Simulation summary

At the PET-OMAD-S (machine-learned potential) level, Pb4Sn2Se5Te (space group P3m1) (+2.4% shear strain between [1-100] and [11-20]) shows an energy relative to the unstrained structure of 1.317 meV atom⁻¹ and a shear stress component of 0.618 GPa.